DFT results

We ran ωB97M-V//r2SCAN+rVV10 on the reaction ZrBr2* + 2 F* → ZrF2Br2(g) at the added Zr atom (originally bonded to 6 F) on β-ZrF4(100) with one added ZrF4 unit (1.54 nm² cell) (remark: not checked against measurements) and found that its desorption energy of the etching product is 1.94 eV.
When the reaction Ni(OCH3)2* → Ni vacancy + Ni(OCH3)2(g) at a top Ni atom (originally bonded to 5 F) on NiF₂ (110) (surface area of 1.20 nm² per cell) is calculated with HSE06-D3(BJ)//r2SCAN+rVV10 (remark: not checked against measurements), the desorption energy of the etching product is 5.28 eV.
We ran RPBE//r2SCAN+rVV10 on the reaction Zn(dmae)* + F* → Zn vacancy + ZnF(dmae)(g) (dmae = 2-dimethylaminoethoxide) at a top Zn atom (originally bonded to 5 F) on ZnF2(110) (1.65 nm² cell) (remark: not checked against measurements) and found that its desorption energy of the etching product is 1.69 eV.
When the reaction Ga(PMe3)2* + 3 F* → GaF3(PMe3)2(g) at the added Ga atom (originally bonded to 6 F) on GaF₃(011̄2) + 1 GaF₃ unit (surface area of 2.01 nm² per cell) is calculated with RPBE//r2SCAN+rVV10 (remark: not checked against measurements; a state may be metastable), the desorption energy of the etching product is 1.38 eV.
We ran r2SCAN+rVV10 on the reaction Zn(PEt3)2* + 2 Cl* → Zn vacancy + ZnCl2(PEt3)2(g) at a top Zn atom (originally bonded to 4 Cl) on δ-ZnCl2(100) (1.82 nm² cell) (remark: not checked against measurements) and found that its desorption energy of the etching product is 2.20 eV.
When the reaction La(OH)* + 2 Cl* → La vacancy + LaCl2(OH)(g) at a top La atom (originally bonded to 8 Cl) on LaCl₃ (101̄0) (surface area of 1.96 nm² per cell) is calculated with r2SCAN+rVV10 (remark: not checked against measurements), the desorption energy of the etching product is 5.12 eV.
We ran rev-vdW-DF2//r2SCAN+rVV10 on the reaction Zr(OH)2* + 2 F* → Zr vacancy + ZrF2(OH)2(g) at a top Zr atom (originally bonded to 6 F; already out on the surface, 6.4 Å from its lattice site) on fluorine-terminated m-ZrO₂(1̄11) with a F surface density of 18.0 nm⁻² (for a reconstructed variant of the surface, lateral cell area 1.33 nm²) (remark: not checked against measurements; a state may be metastable; includes a rearrangement of the surface; the surface has many rebuilt forms, and lower ones may exist; the surface is metastable, as it has a lower form) and found that its desorption energy of the etching product is 2.39 eV.
We ran HSE06-D3(BJ)//r2SCAN+rVV10 on the reaction Sc(CH3CN)* + 3 F* → Sc vacancy + ScF3(CH3CN)(g) at a top Sc atom (originally bonded to 5 F) on ScF₃(100) (5-fold-coordinated site) (surface area of 1.62 nm² per cell) (remark: not checked against measurements; includes a rearrangement of the surface; the vacancy's form may be peculiar to r2SCAN+rVV10) and found that its desorption energy of the etching product is 6.07 eV.
We ran r2SCAN+rVV10 on the reaction Cu(PMe3)2* + I* → Cu vacancy + CuI(PMe3)2(g) at a top Cu atom (originally bonded to 3 I) on CuI (110) (surface area of 1.52 nm² per cell) (remark: not checked against measurements; includes a rearrangement of the surface; the vacancy's form may be peculiar to r2SCAN+rVV10) and found that its desorption energy of the etching product is 2.70 eV.
We ran ωB97M-V//r2SCAN+rVV10 on the reaction Zr(TMEDA)* + 4 F* → Zr vacancy + ZrF4(TMEDA)(g) (TMEDA = tetramethylethylenediamine) at a top Zr atom (originally bonded to 6 F) on amorphous-phase ZrF₄ (surface area of 1.39 nm² per cell) (remark: not checked against measurements; one site of one small amorphous model) and found that its desorption energy of the etching product is 3.60 eV.
When the reaction Sn(tfac)4* → Sn vacancy + Sn(tfac)4(g) (tfac = trifluoroacetylacetonate) at a top Sn atom (originally bonded to 6 F) on SnF₄ (001) (surface area of 1.65 nm² per cell) is calculated with HSE06-D3(BJ)//r2SCAN+rVV10 (remark: not checked against measurements; a state is an ion pair, not a neutral adsorbed molecule; a state may be metastable), the desorption energy of the etching product is 3.54 eV.
We ran r2SCAN+rVV10 on the reaction Y(CH3)3* → Y(CH3)3(g) at the added Y atom (originally bonded to 6 F) on YF₃(010) + 1 YF₃ unit (surface area of 1.66 nm² per cell) (remark: not checked against measurements) and found that its desorption energy of the etching product is 2.68 eV.
We ran HSE06-D3(BJ)//r2SCAN+rVV10 on the reaction Co(hfac)* + Cl* → CoCl(hfac)(g) at the added Co atom (originally bonded to 4 Cl) on CoCl2(10-14) with one added CoCl2 unit (1.49 nm² cell) (remark: not checked against measurements) and found that its desorption energy of the etching product is 1.62 eV.
We ran ωB97M-V//r2SCAN+rVV10 on the reaction Al(dmae)* + 2 F* → AlF2(dmae)(g) (dmae = 2-dimethylaminoethoxide) at the added Al atom (originally bonded to 5 F) on alpha-AlF₃ (011̄2) slab with one surplus AlF₃ formula unit on the surface (surface area of 1.92 nm² per cell) (remark: not checked against measurements) and found that its desorption energy of the etching product is 3.60 eV.
When the reaction In(NMe3)2* + 3 F* → In vacancy + InF3(NMe3)2(g) at a top In atom (originally bonded to 6 F) on InF₃ (011̄2) (surface area of 1.17 nm² per cell) is calculated with HSE06-D3(BJ)//r2SCAN+rVV10 (remark: not checked against measurements; a state may be metastable), the desorption energy of the etching product is 2.65 eV.
When the reaction AlCl3(en)* + 3 H* (on O) → Al vacancy holding 3 H + AlCl3(en)(g) (en = ethylenediamine) at a top Al atom (originally bonded to 3 O) on bare α-Al2O3(0001) (1.37 nm² cell) is calculated with RPBE//r2SCAN+rVV10 (remark: not checked against measurements; a state may be metastable), the desorption energy of the etching product is 1.79 eV.